Calculated properties

monoclinic ZrO2 [P21/c], Ga on Zr's site next to Si on Zr's site, charge 0, spin 1/2, about C1 symmetry, nucleus: Zr with 7 O at 2.04 to 2.36 Å, 2.16 Å from the atom with the most spin by DD-PBE0 on HSE06 geometries (remark: a lower, rearranged state exists; the isotropic part lacks core polarization) -> axial ⁹¹Zr hyperfine coupling b (A∥ = a + 2b) -0.47 MHz